crystal	space group	theory	cell volume per atom [Å3/atom]
Mg2TeI2	#166	HSE06+D3	29.1
Cs2Zn3SnP4	#8	r2SCAN+rVV10	24.9